DFT results

Formula & Symmetry & Functional & Remark & Formation energy [eV atom⁻¹] \\
\hline
orthorhombic MgCu$_2$GeTe$_2$Se$_2$ & Fmm2, orthorhombic & PET-OMAD-S (machine-learned potential) & - & -0.33 \\
Fe2RuGa3 & P4/mmm & SevenNet-l3i5 (machine-learned potential) & - & -0.14 \\
tetragonal Sr$_2$TiPtO$_6$ (strontium titanium platinum oxide) & I4/m, tetragonal & DFT (r2SCAN) & - & -2.60 \\
triclinic TlCdInI$_3$Br$_3$ & P1, triclinic & r2SCAN+rVV10 & - & -1.04 \\
hexagonal MoVTe$_4$ (molybdenum vanadium telluride) & P$\bar{6}$m2, hexagonal & DFT (PBEsol) & doubtful: it includes the strain energy of another functional's geometry & -0.24 \\
orthorhombic Cu$_2$SOH$_2$ & Pmn2$_1$, orthorhombic & RPA@r2SCAN & doubtful: it includes the strain energy of another functional's geometry & -0.39 \\
monoclinic MgZnCdSe$_3$ (magnesium zinc cadmium selenide) & P2$_1$, monoclinic & PET-OMat-S (machine-learned potential) & - & -0.86 \\
orthorhombic intermetallic Nb$_5$Ir & Cmmm, orthorhombic & MS1 & - & -0.29 \\
monoclinic PdTe$_3$Se$_2$ & P2/m, monoclinic & DFT (r2SCAN) & - & -0.15 \\
orthorhombic K$_2$SiAs$_2$ & Ibam, orthorhombic & DFT (PBEsol) & - & -0.45 \\
trigonal intermetallic Pd$_2$AgSn$_2$ & P3m1, trigonal & DFT (r2SCAN) & - & -0.34 \\
cubic Cs$_2$HgGeCl$_6$ & Fm$\bar{3}$m, cubic & optB88-vdW & doubtful: it includes the strain energy of another functional's geometry & -1.51 \\
tetragonal intermetallic Ta$_3$NbPd$_4$ & I4/mmm, tetragonal & SevenNet-0 (machine-learned potential) & - & -0.25 \\
triclinic InGa$_5$P$_4$As$_2$ & P1, triclinic & DFT (r2SCAN) & - & -0.47 \\
CdBe5S5Se & P3m1 & hybrid DFT (HSE06) & - & -0.98 \\
tetragonal ScInN$_2$ (scandium indium nitride) & P4/nmm, tetragonal & hybrid DFT (HSE06) & doubtful: it includes the strain energy of another functional's geometry & -0.92 \\
rhombohedral Zn$_2$HfSnO$_6$ (zinc hafnium tin oxide) & R3, rhombohedral & DFT (PBEsol) & - & -2.07 \\
BaCaAuAg & F-43m & hybrid DFT (HSE06) & - & -0.41 \\
hexagonal intermetallic MgHfZn$_4$ & P6/mmm, hexagonal & DFT-LDA & - & -0.24 \\
trigonal Mg$_3$CdO$_4$ (magnesium cadmium oxide) & P3m1, trigonal & DFT (r2SCAN) & - & -2.44 \\
Sn2S2SeTe & P3m1 & hybrid DFT (HSE06) & doubtful: it includes the strain energy of another functional's geometry & -0.27 \\
rhombohedral CdHg$_3$SeTe$_3$ & R3m, rhombohedral & MS-B86bl & - & -0.27 \\
hexagonal intermetallic Mo$_2$RuAl$_3$ & P6$_3$/mmc, hexagonal & MACE-MPA-0 (machine-learned potential) & - & -0.27 \\
rhombohedral barium gold nitride (Ba2AuN) & R-3m, No. 166 & hybrid DFT (HSE06) & - & -0.54 \\
VTe2 & P63mc & HSE06+D3(BJ) & doubtful & -0.49 \\
monoclinic AlB$_3$Sb$_4$ & Cm, monoclinic & rSCAN & doubtful: it includes the strain energy of another functional's geometry & 0.32 \\
monoclinic Ag$_3$TlBi$_2$O$_6$ (silver thallium bismuth oxide) & C2/m, monoclinic & hybrid DFT (HSE06) & - & -0.57 \\
CuAgCdGeS3Se & P1 & DFT (PBEsol) & - & -0.37 \\
trigonal intermetallic SrMgAg$_2$Zn$_2$ & P$\bar{3}$m1, trigonal & OFR2 & - & -0.22 \\
tetragonal Mg$_2$AlNbO$_6$ (magnesium aluminum niobium oxide) & I4/m, tetragonal & DFT (r2SCAN) & - & -2.82 \\
rhombohedral Ca$_2$Ni$_3$As (calcium nickel arsenide) & R$\bar{3}$m, rhombohedral & SevenNet-l3i5 (machine-learned potential) & - & -0.45 \\
trigonal Ba$_2$Mg$_2$O$_2$SeTe & P3m1, trigonal & r2SCAN+D3(BJ) & - & -2.28 \\